Formula & Symmetry & System & Theory & Remark & Result & experiment \\
\hline
ZnGaAlSeS$_{2}$Te & P1 & - & PBEsol & - & static dielectric constant 10.2 & - \\
NbZrGe$_{2}$As$_{2}$ & P4mm & - & HSE06 & - & elastic constant C33 301.9 GPa; elastic constant C44 21.05 GPa; Poisson's ratio (Hill average) 0.318; longitudinal speed of sound in a polycrystal 5.339 km/s; transverse speed of sound in a polycrystal 2.761 km/s; elastic Debye temperature 353.3 K & - \\
AgIrS2 & R-3m & - & r²SCAN & - & formation energy -0.40 eV per atom & - \\
Ti6PtPd & Pm-3 & - & r²SCAN & - & resistivity at 300 K 86.7 μΩ cm & - \\
TiS$_{3}$ & Cmcm & -1.5% biaxial strain in the (010) plane & rVV10 & without LO-TO splitting & highest zone-center phonon frequency 529 cm⁻¹ & unstrained TiS3 (type B, P21/m): highest zone-centre phonon 559 cm⁻¹ (Ag diatomic stretching mode, Raman scattering) \\
CoN & F-43m & at 9 GPa & MN12-L & - & density of states within about 0.2 eV of the Fermi level 0.740 states/eV per atom; mean Fermi velocity 4.712 10⁵ m/s & - \\
TlSnI₃ & R3̄ & - & rVV10 & - & volume 45.3 Å³ per atom & - \\
NbMn & Pm$\bar{3}$m & - & r²SCAN+SOC & - & calculated band gap 0.00 eV & - \\